Q: What does PET-MAD-S 1.6 (machine-learned potential) give for a neutral Se-site vacancy (site 3 of 3) in Pt$_{3}$TeS$_{2}$Se$_{3}$ (space group P3m1, trigonal) (36-atom cell, from the pure elements) (remark: doubtful: it includes the strain energy of another functional's geometry)?
A: The defect formation energy is 2.16 eV.

Q: What does HSE06+D3(BJ) give for S replacing Se (site 1 of 4) in Ti$_{2}$NbMoSe$_{8}$ (space group P1, triclinic) (1 in 32) (remark: doubtful: it includes the strain energy of another functional's geometry)?
A: The substitutional energy is -0.47 eV.

Task: estimate the DFT (r2SCAN) result for CaFeCoC$_{2}$ (space group I$\bar{4}$m2, tetragonal).
Answer: unit-cell edge length a 3.398 angstrom, c lattice constant 9.960 angstrom, crystallographic density D$_{x}$ 5.167 g cm⁻³, mean NN distance 2.103 angstrom and minimum atomic pair distance r$_{min}$ 1.902 angstrom

Q: What does DFT-LDA give for a neutral Ga vacancy (site 4 of 4) in Ga2AlP3 (space group Cm) (36-atom cell) (remark: doubtful: the moment doesn't fit the electron count, so bands are partly filled on this k-mesh)?
A: The total spin magnetic moment of the cell is 1.28 Bohr magnetons and the highest spin moment of any atom is 0.152 Bohr magnetons.

Task: estimate the DFT (PBEsol) result for HfMoSn$_{2}$Se$_{8}$ (space group C2/m, monoclinic) (remark: not the ground state).
Answer: electronic density of states near the Fermi level (within about 0.4 eV) 0.503 states/eV per atom and highest spin moment of any atom 0.000 Bohr magnetons

Q: What does MS-B86bl give for the (10$\bar{1}$0) facet of Ca$_{3}$AgGa$_{3}$Sn$_{2}$ (space group P$\bar{6}$2m, hexagonal) (18.8 Å film)?
A: The theoretical energy gap is 0.00 eV.

Q: What does hybrid DFT (HSE06) give for neutral Zn on the Ag site in Zr$_{4}$AgZn (space group P4/mmm, tetragonal) (24-atom cell, from the pure elements) (remark: doubtful: it includes the strain energy of another functional's geometry)?
A: The defect formation energy is -0.14 eV.

Q: What does DFT-LDA give for Mn replacing Si in CdSiP$_{2}$ chalcopyrite (1 in 10) (remark: doubtful: it includes the strain energy of another functional's geometry)?
A: The substitutional energy is 1.52 eV.